Simulation summary

Task: estimate the r²SCAN on HSE06 geometries result for Au on C's site in C (Fd-3m) (charge +1, spin 1, about C3v symmetry).
Answer: total spin population on the Au atoms 0.37 electrons and total spin population on the C atoms 1.63 electrons

Q: What does DD-PBE0 on HSE06 geometries give for an Au-on-Hf substitution (Au_Hf) in HZO (HfZrO4) (Pc) (polar orthorhombic phase, Hf and Zr in alternate (001) planes, charge 0, spin 1/2, about C1 symmetry)?
A: The total spin population on the Au atoms is 0.34 electrons, the total spin population on the Hf atoms is 0.00 electrons, the total spin population on the O atoms is 0.67 electrons and the total spin population on the Zr atoms is 0.00 electrons.

Task: estimate the DD-PBE0 on HSE06 geometries result for an Au-on-Ga substitution (Au_Ga) in gallium phosphide (GaP) (charge +1, spin 3/2, about Td symmetry) (remark: the ground state is unsure).
Answer: total spin population on the Au atoms 0.47 electrons, total spin population on the Ga atoms 0.32 electrons and total spin population on the P atoms 2.21 electrons